{"compound": "B2 RhAl", "space_group": "Pm-3m", "method": "DFT-r2SCAN", "remark": "not checked against measurements", "square of the Drude plasma energy, (ħω_p)² [eV²]": 24.7}